Simulation summary

BaSc2Y in P4/mmm; GGA-PBEsol; density of electronic states g(E) within roughly 0.2 eV on either side of the Fermi level: 2.053 states/eV per atom; mean Fermi velocity ⟨v_F⟩: 1.876 10⁵ m/s; direction-averaged Drude plasma frequency: 2.987 eV; intraband plasma frequency ω_p (E ∥ ab): 3.301 eV; Drude plasma frequency for light polarized along c: 2.228 eV; product of resistivity and electron mean free path, averaged over directions: 13.49 10⁻¹⁶ Ω m²
YAlF6 in Fm-3m, #225, at the lattice parameters of YGaF6; r²SCAN (remark: without LO-TO splitting); highest Γ-point phonon frequency: 600 cm-1
KCaBiI6 in P312, #149; r²SCAN; reciprocal of the direction-averaged inverse hole effective mass: 2.257 m_0
Cd3PBrI2 in Pm, #6; PBEsol+D3(BJ) (remark: doubtful: it includes the strain energy of another functional's geometry); formation enthalpy: -0.56 eV/atom